DFT results

[r²SCAN+rVV10] bare TiN(100), reaction Mo(CO)6 → Mo(CO)5* + CO* at a full inhibitor layer of acetylacetone (enol) (bound by Hacac → C5H7O2* + ½ H2; 3.4 per nm²), less one molecule per cell,, 1.78 nm² cell: reacting Mo–C bond distance at the saddle point = 2.39 Å, reacting Mo–Ti bond distance at the saddle point = 3.36 Å, reacting C–Ti bond distance at the saddle point = 2.20 Å
[r²SCAN+rVV10] clean (110) facet of Mo, reaction Mo(CO)6 → Mo(CO)5* + CO* at a full inhibitor layer of 3-hexyne (bound by hexyne → C6H9* + ½ H2; 3.3 per nm²), supercell area of 1.54 nm² (remark: an unconfirmed saddle): min of the two reacting Mo-C distances at the TS = 2.60 Å, d_long(Mo-C) of the reacting pairs at the TS = 2.86 Å